## RbKCdSi (Amm2)
PBEsol results
shear modulus (Hill average): 8.66 GPa
Young's modulus (Hill average): 22.20 GPa
highest zone-centre vibration of the computed cell: 301.1 cm⁻¹
Poisson's ratio (Hill average): 0.282
longitudinal speed of sound in a polycrystal: 2.959 km/s
transverse speed of sound in a polycrystal: 1.631 km/s

## RbCuO2 (C2/c), K substituting for Rb, 1 in 8
LDA results
calculated widest gap near the Fermi level: 0.801 eV
calculated gap between filled and empty levels: 0.801 eV

## MnRe$_3$Al$_2$ (Amm2)
MACE-MPA-0 (machine-learned potential) results
volume: 14 Å³ per atom

## Mg$_2$FeGa$_3$(10$\bar{1}$0) surface (P6$_3$/mmc), d$_{slab}$ = 4.5 Å
r2SCAN results
remark: doubtful
surface energy: 0.8 J/m²

## PdAg$_3$(10$\bar{1}$1) surface (P6$_3$/mmc), d$_{slab}$ = 10.1 Å
HISS results
density of states within about 0.2 eV of the Fermi level: 0.176 states/eV per atom

## HfNb$_2$Sb(001) surface (Cmcm), d$_{slab}$ = 7.1 Å
HISS results
calculated band gap: 0.0 eV

## AgCuAl$_4$(11$\bar{2}$0) surface (P3m1), d$_{slab}$ = 5.7 Å
HISS results
remark: doubtful: it includes the strain energy of another functional's geometry
surface energy: 1.0 J/m²

## Mg$_3$Te$_2$Se (Immm)
PBEsol results
volume: 24 Å³ per atom

## A15 V$_3$Co, As replacing vanadium, 1-in-24 replacement
PBEsol results
substitution energy: -0.3 eV

## Cs$_2$VBr$_6$ (Fm$\bar{3}$m), Pb replacing vanadium, 1-in-4 replacement
WC results
calculated gap between filled and empty levels: 0.000 eV

## tungsten digermanide (Fmmm)
r2SCAN+SOC results
volume: 15 Å³ per atom

## TaPtCuZn (F$\bar{4}$3m), Fe replacing Pt, 1-in-8 replacement
BEEF-vdW results
remark: doubtful: it includes the strain energy of another functional's geometry
substitution energy: 1.4 eV

## Zr$_2$BiO$_2$ (I4/mmm), neutral vacancy on the Bi sublattice, 25-atom supercell
r2SCAN results
remark: doubtful: the result may have an error that comes from the set-up or the analysis
mean outward shift of the defect site's first shell of neighbours: -0.036 Å

## Rb$_4$Al$_2$InGa$_3$ (Cm)
PET-OMat-S (machine-learned potential) results
formation energy: -0.1 eV per atom

## Ga$_3$Al$_2$P$_4$Sb (Cm), Mg replacing Al (next to 4 P), 1-in-6 replacement
r2SCAN results
lattice constant a: 13.25 Å
lattice constant b: 3.910 Å
lattice constant c: 9.780 Å
mean distance from the doped site to its 4 nearest neighbours: 2.508 Å
change in volume per atom: 0.941 %

## Fe$_{11}$Co (P$\bar{6}$m2), Ga replacing Fe (site 1 of 6), 2.27% Ga doping
PBEsol results
remark: doubtful: the cells may be in different spin or electronic states, so their differences needn't come from the stated change
lattice constant a: 2.439 Å
lattice constant c: 23.36 Å
mean distance from the doped site to its 12 nearest neighbours: 2.464 Å
change in volume per atom: 2.123 %

## Fr$_2$ScInBr$_6$ (Fm$\bar{3}$m), Pb replacing In, 1-in-4 replacement
r2SCAN results
net spin moment of the cell: 1.002 μB
largest spin moment on one atom: 0.188 μB

## CsKAl$_2$Te$_4$ (C2)
HSE06 results
calculated band gap: 2.7 eV

## Ba2Au4Ga3Sb (P-4m2), Ge substituting for Sb, 1 in 4
r2SCAN+SOC results
remark: doubtful: it includes the strain energy of another functional's geometry
substitution energy: 0.2 eV

## RhSn2 (I4/mcm), Cd substituting for Sn, 1 in 16
r2SCAN results
lattice constant a: 6.447 Å
lattice constant c: 5.677 Å
mean distance from the doped site to its 15 nearest neighbours: 3.224 Å
change in volume per atom: -0.178 %

## AuAg$_2$In (I$\bar{4}$m2)
HSE06 results
density of states within about 0.4 eV of the Fermi level: 0.269 states/eV per atom

## ordered Ag$_2$S$_{0.5}$Se$_{0.5}$ (P4mm), Hg replacing Ag, 1-in-16 replacement
LDA results
remark: doubtful: the moment doesn't fit the electron count, so bands are partly filled on this k-mesh
net spin moment of the cell: 0.640 μB
largest spin moment on one atom: 0.137 μB

## Co$_4$Cu (I4/m)
MEAM (force field) results
elastic constant C44: 87.29 GPa
Poisson's ratio (Hill average): 0.314
longitudinal speed of sound in a polycrystal: 5.490 km/s
transverse speed of sound in a polycrystal: 2.861 km/s
elastic Debye temperature: 424.1 K

## Ta$_2$Mn (I4/mmm)
r2SCAN results
density of states within about 0.4 eV of the Fermi level: 0.393 states/eV per atom

## Co$_2$AuCuSn$_4$(11$\bar{2}$0) surface (P$\bar{3}$m1), d$_{slab}$ = 10.1 Å
optB88-vdW results
remark: doubtful: it includes the strain energy of another functional's geometry
surface energy: 1.0 J/m²

## BaPb$_2$Br$_3$I$_3$ (P$\bar{6}$)
HSE06 results
hole mass (harmonic mean over directions): 0.726 m_e

## Zr$_3$RuRh$_2$ (P$\bar{3}$m1)
rMS-RPBEl results
remark: doubtful: it includes the strain energy of another functional's geometry
formation energy: -0.7 eV per atom

## Mg$_3$Ga (P$\bar{6}$m2)
HSE06 results
density of states within about 0.2 eV of the Fermi level: 0.334 states/eV per atom

## stannite Cu2ZnGeS4 (I-42m), Cr substituting for Zn, 1 in 5
r2SCAN+rVV10 results
net spin moment of the cell: 4 μB
largest spin moment on one atom: 3.422 μB

## MnAgAl$_2$ (P4/mmm)
PBEsol results
density of states within about 0.4 eV of the Fermi level: 0.504 states/eV per atom
spin polarisation near the Fermi level: -31.87 %
largest spin moment on one atom: 1.954 μB

## MgCd$_2$STe$_2$ (P3m1)
HSE06 results
calculated widest gap near the Fermi level: 1.325 eV
calculated gap between filled and empty levels: 1.325 eV

## Nb5MoSn2 (P-4m2)
r2SCAN results
density of states within about 0.4 eV of the Fermi level: 0.947 states/eV per atom